## pristine (100) surface of TiN, reaction [C6H6N]* + Mo(MeCp)(CO)2(NO) → [C6H6N]Mo(MeCp)(CO)(NO)* + CO (Mo(MeCp)(CO)2(NO) = dicarbonyl(methylcyclopentadienyl)(nitrosyl)molybdenum) at a full inhibitor layer of aniline (bound by aniline → C6H6N* + ½ H2; 4.5 per nm²), slab cell with a surface area of 1.78 nm²
rev-vdW-DF2//r2SCAN+rVV10 results
remark: not checked against measurements; from a constrained structure, not a true saddle; its electronic state is in doubt
barrier height measured from the adsorbed state: 4.54 eV

## HfO<sub>2</sub>(-111) (monoclinic, hydroxylated, terminal OH 2.3/nm², bridging OH 2.3/nm²), reaction [C4H9S]* + HfCl4 → Cl* + [C4H9S]HfCl3* at a full inhibitor layer of butanethiol (bound by BuSH + OH* → C4H9S* + H2O; 3.8 per nm²), slab cell with a surface area of 1.31 nm²
optB88-vdW//r2SCAN+rVV10 results
remark: not checked against measurements; the top may be a constrained point on the way into the layer; the top of the way in, as none of the reaction's own was located
transition-state energy referenced to the reactants at infinite separation: -0.44 eV